DFT results

[r²SCAN] monoclinic NdCuAg (C2/m, no. 12), (11-2)-oriented surface: E_surf = 1.0 J/m^2
[r²SCAN] langasite-type La3Ga5SnO14, (10-10)-oriented surface: E_surf = 1.3 J/m^2
[GGA-PBEsol] orthorhombic Sc2ZrN3 (Immm, no. 71), (103)-oriented surface: E_surf = 1.5 J/m^2
[r²SCAN+rVV10] orthorhombic NbSe5 (Cmcm, no. 63), (041)-oriented surface: E_surf = 0.3 J/m^2
[r²SCAN] CaNbO4 (P-1), (001) surface: E_surf = 0.9 J/m^2
[r²SCAN] NaCa3RuO6 (R-3c), (10-10) surface: E_surf = 1.3 J/m^2
[r²SCAN+rVV10] trigonal Mg2ZnAs2 (P3m1, no. 156), (11-20)-oriented surface: E_surf = 0.9 J/m^2
[r²SCAN] C54 titanium disilicide (Fddd, no. 70), (131)-oriented surface: E_surf = 1.8 J/m^2